Relaxed structures from a DFT study of the aqueous cleavage of the Ge-Si bond of Ge(SiH3)(OH)2-SiH3 (a cluster model of SiGe) by HF; 6 further explicit waters

They can include metastable forms and fragments. Learned potentials proposed many of the starting structures.

The reactants' complex (1 F, 1 Ge, 21 H, 8 O and 2 Si atoms, singlet), relaxed in B3LYP-D4 in a continuum of water:
33
pbc="F F F"
O 1.15 -1.395 -0.062
Ge -0.436 -1.697 -0.908
O -1.266 -0.072 -1.084
Si 0.244 -2.435 -3.09
Si -1.93 -2.932 0.523
F -1.621 0.074 2.979
O 0.94 -0.507 2.529
O 0.26 2.063 -1.91
O -2.028 1.316 1.019
O 2.579 0.733 -1.045
O -0.071 3.12 0.615
O 2.109 1.819 1.494
H 1.047 -1.14 0.888
H -0.712 0.62 -1.521
H -0.958 -2.654 -3.931
H 1.099 -1.385 -3.698
H 1.009 -3.702 -2.969
H -3.213 -2.196 0.629
H -2.169 -4.277 -0.059
H -1.308 -3.073 1.862
H -0.094 4.047 0.897
H 1.326 -1.038 3.242
H -0.001 -0.348 2.783
H 0.052 2.626 -2.671
H 0.103 2.614 -1.106
H -1.366 2.056 0.961
H -1.799 0.732 0.233
H 2.121 -0.091 -0.748
H 1.866 1.238 -1.49
H -1.817 0.658 2.068
H 0.753 2.72 1.013
H 2.391 1.48 0.612
H 1.74 1.026 1.944

The products' complex (1 F, 1 Ge, 21 H, 8 O and 2 Si atoms, singlet), relaxed in B3LYP-D4 in a continuum of water:
33
pbc="F F F"
O -0.123 1.075 -0.243
Ge 1.596 1.049 0.241
O 2.238 -0.561 -0.131
Si 3.002 2.843 -0.486
Si 1.758 -0.838 -3.458
F 1.485 1.094 2.051
O -0.049 -1.143 2.912
O -1.479 -1.128 -0.977
O -3.748 -1.243 0.554
O -2.541 0.062 2.697
O 0.372 -2.459 0.487
O -1.732 2.331 1.465
H -0.712 1.608 0.369
H 1.601 -1.294 0.072
H 4.332 2.645 0.131
H 2.367 4.098 -0.028
H 3.067 2.77 -1.963
H 3.221 -0.824 -3.223
H 1.143 -2.002 -2.778
H 1.507 -0.946 -4.919
H -1.513 -1.209 -1.942
H -1.678 -0.409 2.791
H 0.081 -1.691 2.107
H -0.986 -0.286 -0.786
H 0.528 -0.371 2.764
H -4.447 -0.703 0.156
H -2.99 -1.19 -0.078
H -3.012 -0.416 1.974
H -2.089 1.536 1.948
H 0.504 -3.404 0.32
H -0.354 -2.162 -0.117
H -2.503 2.746 1.05
H 1.154 0.42 -2.961

An intermediate (1 F, 1 Ge, 21 H, 8 O and 2 Si atoms, singlet), relaxed in B3LYP-D4 in a continuum of water:
33
pbc="F F F"
O 0.706 -1.668 -2.219
Ge 1.197 -0.496 -0.82
O 0.028 -1.202 0.426
Si 3.447 -1.07 -0.264
Si 0.429 1.567 -1.734
F 1.79 1.113 0.767
O 0.516 1.418 2.892
O -2.004 1.842 2.055
O -2.293 -0.287 0.632
O -1.76 -1.531 -3.243
O 0.77 -1.301 3.057
O -3.18 0.166 -1.733
H 0.952 -2.589 -2.042
H 0.384 -1.249 1.351
H 4.351 0.048 -0.629
H 3.544 -1.34 1.192
H 3.888 -2.287 -0.999
H 1.588 2.47 -1.936
H -0.539 2.196 -0.802
H -0.24 1.376 -3.049
H 1.705 -1.525 3.181
H 1.062 1.358 2.034
H 0.958 2.066 3.46
H -1.085 1.748 2.431
H -2.598 1.849 2.822
H -2.22 0.572 1.184
H -1.319 -0.672 0.53
H -1.654 -1.258 -4.167
H -0.832 -1.588 -2.878
H -2.644 -0.06 -0.305
H 0.723 -0.322 3.186
H -3.023 1.074 -2.036
H -2.649 -0.419 -2.344

An intermediate (1 F, 1 Ge, 21 H, 8 O and 2 Si atoms, singlet), relaxed in B3LYP-D4 in a continuum of water:
33
pbc="F F F"
O -1.072 1.219 0.273
Ge 0.381 1.564 1.268
O 1.63 0.309 1.038
Si -0.005 2.02 3.584
Si -2.799 -0.906 1.984
F 1.02 2.973 0.351
O 0.878 -2.382 -1.613
O -1.022 -1.183 -3.111
O 2.515 -0.211 -1.485
O 0.52 -2.274 1.061
O 1.427 2.111 -2.385
O -0.974 1.233 -2.276
H -1.695 0.561 0.774
H 1.962 0.194 0.107
H 1.168 2.757 4.106
H -1.243 2.824 3.666
H -0.158 0.702 4.237
H -3.147 -0.724 3.455
H -2.09 -2.256 2.13
H -4.139 -1.454 1.515
H 1.434 2.634 -1.562
H 1.194 -3.26 -1.879
H 0.685 -2.439 -0.637
H -1.885 -1.597 -2.955
H -0.373 -1.695 -2.559
H 3.456 -0.437 -1.551
H 2.014 -1.052 -1.639
H 0.904 -1.375 1.171
H -0.403 -2.189 1.365
H 1.913 1.283 -2.144
H -0.018 1.594 -2.415
H -1.004 0.261 -2.619
H -1.074 1.197 -1.254

An intermediate (1 F, 1 Ge, 21 H, 8 O and 2 Si atoms, singlet), relaxed in B3LYP-D4 in a continuum of water:
33
pbc="F F F"
O 0.436 -1.758 -0.004
Ge 0.438 -0.022 1.838
O -0.234 1.067 0.53
Si 2.83 -0.244 1.73
Si -1.155 -1.625 2.643
F 0.355 1.255 3.188
O 2.437 -1.086 -1.771
O 0.103 3.741 0.977
O -2.806 0.665 -0.201
O -1.87 -1.488 -1.526
O -0.932 -0.058 -3.675
O 0.922 1.157 -2
H 1.168 -1.612 -0.651
H -0.092 2.024 0.754
H 3.349 0.702 0.713
H 3.383 0.108 3.062
H 3.216 -1.631 1.383
H -1.831 -1.088 3.851
H -0.424 -2.866 2.999
H -2.162 -1.914 1.595
H -1.651 0.51 -3.992
H 2.388 -1.568 -2.61
H -0.388 -1.706 -0.542
H 0.437 3.929 1.869
H 0.787 4.091 0.384
H -3.332 0.492 0.594
H -1.892 0.866 0.131
H -2.351 -0.775 -1.028
H -2.488 -2.231 -1.601
H 1.963 -0.228 -1.937
H -1.343 -0.624 -2.977
H 0.504 1.103 -1.108
H 0.236 0.814 -2.62
